SrRuPb₂O₆(001) surface in P2₁/c, d_slab = 8.3 Å by vdW-DF-cx (remark: doubtful: it includes the strain energy of another functional's geometry) -> specific surface energy 0.91 J/m^2
Al₅P₃Sb₂(100) surface in Imm2, d_slab = 8.1 Å by PBEsol -> specific surface energy 0.75 J/m^2
NbRu₅Al₄(101) surface in P4/mmm, d_slab = 8.9 Å by r2SCAN -> specific surface energy 2.72 J/m^2
Mg₃La₄Sc(110) surface in P4/mmm, d_slab = 13.7 Å by r2SCAN -> specific surface energy 0.86 J/m^2
SrS3 in Aea2, (010) surface, 16.1 Å film by optB88-vdW (remark: doubtful: it includes the strain energy of another functional's geometry) -> specific surface energy 0.47 J/m^2
SrTa₂O₆ (strontium metatantalate) in C2/m, (010) surface, d_slab = 3.9 Å by MACE-MPA-0+D3(BJ) (machine-learned potential) -> specific surface energy 0.88 J/m^2
Ca4Sb2N in I4/mmm, (100) surface, 4.7 Å film by r²SCAN+SOC (remark: doubtful: it includes the strain energy of another functional's geometry) -> specific surface energy 0.73 J/m^2
CrIr₂Pd(112̄0) surface in R3̄m, d_slab = 6.7 Å by HSE06 (remark: doubtful: it includes the strain energy of another functional's geometry) -> specific surface energy 2.63 J/m^2